Within optB88-vdW, PtWSe$_{4}$ (P2/m) (at a pressure of 4 GPa) is found to have a volume of 21.1 Å³/atom.

WMo3Te8 (Imm2) was studied in optB88-vdW, where its volume equals 27.3 Å³/atom.

ordered Cd$_{0.25}$Zn$_{0.75}$Se (Amm2) was studied in DFT (PBEsol), where its volume equals 23.8 Å³/atom.

Within EAM (force field), Ti$_{3}$Mo$_{3}$Co$_{7}$ (R3m) (biaxial ε$_{∥}$ = -0.75%, (11$\bar{2}$0) plane) is found to have a volume of 13.6 Å³/atom.

Within MEAM (force field), MnFeNi$_{2}$ (Imm2) (biaxial ε$_{∥}$ = +0.5%, (100) plane) is found to have a volume of 11.6 Å³/atom.

Within r2SCAN meta-GGA, MgCdGeSiO$_{6}$ (R3) is found to have a volume of 10.1 Å³/atom.

Hg2STe (R3m) was studied in Stillinger-Weber (force field), where its volume equals 29.0 Å³/atom.

MgZn$_{2}$S$_{3}$ (P3m1) was studied in DFT (PBE), where its volume equals 21.1 Å³/atom.

Within DFT (PBEsol), Pt$_{3}$TeO$_{6}$ (R3) is found to have a volume of 13.0 Å³/atom.

YSc4N5 (R-3m) was studied in MACE-MPA-0+D3(BJ) (machine-learned potential), where its volume equals 11.9 Å³/atom.

Ca$_{3}$Al (Fm$\bar{3}$m) was studied in r2SCAN meta-GGA, where its volume equals 31.3 Å³/atom.

Al3NPSb (Cm) (+1.5% uniaxial strain along [100]) was studied in DFT (PBEsol), where its volume equals 18.5 Å³/atom.

DyY$_{2}$O$_{4}$Cl (P4/mmm) was studied in SevenNet-0 (machine-learned potential), where its volume equals 17.1 Å³/atom.

Within rigid-ion Morse (force field), ordered Ge$_{0.5}$Si$_{0.5}$O$_{2}$ (P$\bar{6}$m2) (at a pressure of 4 GPa) is found to have a volume of 18.3 Å³/atom.

Within PET-MAD-S 1.6 (machine-learned potential), AlBN$_{2}$ (R3m) (biaxial ε$_{∥}$ = -1%, (0001) plane) is found to have a volume of 8.0 Å³/atom.

Within PBE+D3, GaAlPSb (P3m1) is found to have a volume of 25.0 Å³/atom.